First-principles data

compound  method  energy from the start [eV]
Al2O3: α-Al2O3 with 1 C and 2 Ga added, and 1 Al and 1 O removed, in charge state −1, structure 6e70bd  Ours   (PBEsol)  0.61
Si: the Si(001) surface with 1 B, 2 P and 1 H added, structure db03c8  r2SCAN  -1.88
Ge: the Ge(001) surface with 1 Cl, 1 Ge, 1 S and 2 H added, structure 9dbd83  Ours   (PBEsol)  -0.18
Ru: the Ru(0001) surface with 1 Cl, 1 O and 2 H added, structure ebb8b1  r2SCAN  -0.22
BN: monolayer hexagonal BN with 1 C and 1 O added, and 3 B removed, structure edb938  Ours   (PBEsol)  -1.48
TiN: the TiN(001) surface with 1 Al and 2 H added, structure c121c7  Ours   (PBEsol)  -7.21
HfO2: polar orthorhombic HfO2 with 1 H added, in charge state +1, structure b92a80  Ours   (PBEsol)  -0.73
SiC: 4H-SiC with 3 Si added and 2 C removed, structure 2a9c57  r2SCAN  -2.31
MoSe2: monolayer MoSe2 with 3 H added and 2 Se removed, structure aabb47  r2SCAN  -3.54
SiO2: α-quartz with 2 F and 2 H added, and 1 O removed, in charge state +2, structure 8dd444  Ours   (PBEsol)  -0.29
MgO: MgO with 2 B and 1 H added, and 3 Mg removed, in charge state −2, structure f13080  r2SCAN  -3.79
GaN: GaN with 1 C and 3 F added, in charge state −1, structure 326b6b  Ours   (PBEsol)  0.74
AlN: AlN with 2 B and 1 Si added, and 2 Al removed, in charge state +2, structure 2bcab1  Ours   (PBEsol)  -2.47